We ran HSE06+BSE on ordered Sr0.75Ca0.25O3 (space group No. 5) (+5.4% [010]/[001] shear strain) and found that its binding energy of the lowest Q = 0 exciton is 2.691 eV. We ran G0W0+BSE on LaAlP2O6 (space group No. 166) (at p = 15 GPa) (remark: doubtful) and found that its binding energy of the lowest Q = 0 exciton is 1.159 eV, its lowest optically allowed excitonic transition energy is 4.680 eV and its n_BSE(589 nm) is 2.103. We ran HSE06+BSE on Rb2CaSe2O8 (space group No. 166) (biaxial ε∥ = -1.5%, (0001) plane) and found that its binding energy of the lowest Q = 0 exciton is 1.739 eV and its n_BSE(589 nm) is 1.751. We ran HSE06+BSE on CaPAsO6 (space group P312) (on the lattice of CaSbAsO6) and found that its binding energy of the lowest Q = 0 exciton is 0.995 eV, its lowest optically allowed excitonic transition energy is 3.614 eV and its n_BSE(589 nm) is 1.951. We ran HSE06+BSE on scheelite-type BaMoO4 (space group I41/a) (-1.5% uniaxial strain along [100]) and found that its binding energy of the lowest Q = 0 exciton is 2.035 eV, its lowest optically allowed excitonic transition energy is 3.984 eV and its n_BSE(589 nm) is 1.941. We ran HSE06+BSE on ZrP2O6H2 (space group No. 164) (biaxial ε∥ = +1.6%, (0001) plane) and found that its binding energy of the lowest Q = 0 exciton is 1.113 eV and its n_BSE(589 nm) is 1.831. We ran HSE06+BSE on YOCl (space group No. 59) and found that its binding energy of the lowest Q = 0 exciton is 1.071 eV, its lowest optically allowed excitonic transition energy is 5.758 eV and its n_BSE(589 nm) is 1.854. When K2CdTiO4 (potassium cadmium titanium oxide) (space group No. 82) is calculated with G0W0+BSE, the binding energy of the lowest Q = 0 exciton is 0.759 eV, the lowest optically allowed excitonic transition energy is 4.278 eV and the n_BSE(589 nm) is 1.940.